Computed values

Compound; Symmetry; Theory; Result
CsCe2Te6; Amm2; r2SCAN+rVV10; "Te–Te nearest-neighbor distance 2.89 Å; minimum Ce–Te interatomic distance 3.11 Å; minimum Cs–Te interatomic distance 3.84 Å"
Sc6Zr2O; C2/m; r²SCAN; "minimum Sc–O interatomic distance 2.20 Å; Sc–Sc nearest-neighbor distance 2.90 Å; minimum Sc–Zr interatomic distance 3.08 Å"
Ce6PSe3S2; C2/m; r²SCAN; "minimum Ce–P interatomic distance 2.89 Å; minimum Ce–S interatomic distance 2.91 Å; minimum Ce–Se interatomic distance 3.04 Å"
CeNi4Al; Cmmm; r²SCAN; "minimum Ni–Al interatomic distance 2.42 Å; Ni–Ni nearest-neighbor distance 2.47 Å; minimum Ce–Ni interatomic distance 2.72 Å"
Y2PdCu3; Fmmm; r²SCAN; "Cu–Cu nearest-neighbor distance 2.39 Å; minimum Pd–Cu interatomic distance 2.51 Å; minimum Y–Cu interatomic distance 2.98 Å"
LaNiAu; C2/m; r²SCAN; "Ni–Ni nearest-neighbor distance 2.30 Å; minimum Ni–Au interatomic distance 2.55 Å; minimum La–Ni interatomic distance 3.10 Å"
YPt2Zn; Pnma; r²SCAN; "minimum Pt–Zn interatomic distance 2.53 Å; minimum Y–Zn interatomic distance 2.96 Å"
Cu2ZnIrO6; P1; r2SCAN+U; "minimum Ir–O interatomic distance 1.85 Å; minimum Cu–O interatomic distance 1.91 Å; minimum Zn–O interatomic distance 1.93 Å"
TlSrBr3; P2_1/m; r2SCAN+rVV10; "minimum Sr–Br interatomic distance 2.96 Å; minimum Tl–Br interatomic distance 3.21 Å"
K3CrH7; Fmm2; r²SCAN; "minimum Cr–H interatomic distance 1.64 Å; minimum K–H interatomic distance 2.56 Å"
Sc6ZnGa3; P2_1/m; r²SCAN; "minimum Sc–Ga interatomic distance 2.73 Å; minimum Sc–Zn interatomic distance 2.73 Å; Sc–Sc nearest-neighbor distance 2.96 Å"
CrTaSe5; P2_1/m; r2SCAN+rVV10; "Se–Se nearest-neighbor distance 2.40 Å; minimum Cr–Se interatomic distance 2.47 Å; minimum Ta–Se interatomic distance 2.63 Å"
Ti4Fe7Ge6; Im-3m; r²SCAN; "minimum Fe–Ge interatomic distance 2.38 Å; minimum Ti–Fe interatomic distance 2.74 Å"
RaLaCo2O5; C2/m; r2SCAN+U; "minimum Co–O interatomic distance 1.84 Å; minimum La–O interatomic distance 2.51 Å; minimum Ra–O interatomic distance 2.83 Å"
Y2MgGeO6; R-3; r²SCAN; "minimum Ge–O interatomic distance 1.88 Å; minimum Mg–O interatomic distance 2.04 Å; minimum Y–O interatomic distance 2.23 Å"
Rb2Pu3Se6; C2/m; r2SCAN+rVV10; "minimum Pu–Se interatomic distance 2.87 Å; minimum Rb–Se interatomic distance 3.44 Å"
RbK2CeBr6; P2_1/c; r2SCAN+U; "minimum Ce–Br interatomic distance 2.90 Å; minimum K–Br interatomic distance 3.30 Å; minimum Rb–Br interatomic distance 3.30 Å"
Y11In6Si4; I4/mmm; r²SCAN; "minimum Y–Si interatomic distance 2.82 Å; In–In nearest-neighbor distance 2.94 Å; minimum Y–In interatomic distance 3.08 Å"
ZrTa2Nb6; C2/m; r²SCAN; "Nb–Nb nearest-neighbor distance 2.77 Å; minimum Ta–Nb interatomic distance 2.84 Å; minimum Zr–Nb interatomic distance 2.92 Å"
Tl4SClF; P2_1/m; r2SCAN+rVV10; "minimum Tl–F interatomic distance 2.47 Å; minimum Tl–S interatomic distance 2.82 Å; minimum Tl–Cl interatomic distance 3.15 Å"
LiSr2IO6; C2/m; r²SCAN; "minimum I–O interatomic distance 1.87 Å; minimum Li–O interatomic distance 2.10 Å; minimum Sr–O interatomic distance 2.58 Å"
Ba2ZnZrTe5; Cmc21; r2SCAN+rVV10; "minimum Zn–Te interatomic distance 2.57 Å; minimum Zr–Te interatomic distance 2.86 Å; minimum Ba–Te interatomic distance 3.39 Å"
Sc6As3P2Se; C2/m; r²SCAN; "minimum Sc–P interatomic distance 2.66 Å; minimum Sc–As interatomic distance 2.67 Å; minimum Sc–Se interatomic distance 2.76 Å"
RaSnF4; P4/nmm; r2SCAN+rVV10; "minimum Sn–F interatomic distance 2.08 Å; minimum Ra–F interatomic distance 2.69 Å"
C24H22Br6N4O2Pt; P-1; r2SCAN+rVV10; "minimum H–O interatomic distance 0.97 Å; minimum N–H interatomic distance 1.04 Å; minimum H–C interatomic distance 1.08 Å; minimum N–C interatomic distance 1.32 Å; C–C nearest-neighbor distance 1.36 Å; minimum Pt–Br interatomic distance 2.49 Å"
HgH2S; C2/m; r2SCAN+rVV10; "minimum H–S interatomic distance 1.35 Å; Hg–Hg nearest-neighbor distance 3.14 Å"
C11H10ClCuN3O2; P-1; r2SCAN+rVV10; "minimum N–H interatomic distance 1.03 Å; minimum C–H interatomic distance 1.08 Å; minimum C–O interatomic distance 1.26 Å; minimum C–N interatomic distance 1.34 Å; minimum Cu–N interatomic distance 1.95 Å; minimum H–Cl interatomic distance 2.15 Å"
Hf3Zr3MnSb2; P-62m; r²SCAN; "minimum Zr–Mn interatomic distance 2.65 Å; minimum Zr–Sb interatomic distance 2.98 Å; minimum Hf–Sb interatomic distance 3.01 Å"
Sc2Co5GaB2; P4/mbm; r²SCAN; "minimum Co–B interatomic distance 2.05 Å; minimum Co–Ga interatomic distance 2.50 Å; minimum Sc–B interatomic distance 2.50 Å"
MoCrPt6; P4/mmm; r²SCAN; "minimum Mo–Pt interatomic distance 2.75 Å; Pt–Pt nearest-neighbor distance 2.75 Å; minimum Cr–Pt interatomic distance 2.77 Å"
C12H24AgI3S6; C2/m; r2SCAN+rVV10; "minimum C–H interatomic distance 1.09 Å; minimum C–S interatomic distance 1.81 Å; minimum Ag–S interatomic distance 2.72 Å; I–I nearest-neighbor distance 2.93 Å"
BaAg2HfSe4; I222; r2SCAN+rVV10; "minimum Hf–Se interatomic distance 2.52 Å; minimum Ag–Se interatomic distance 2.56 Å; minimum Ba–Se interatomic distance 3.40 Å"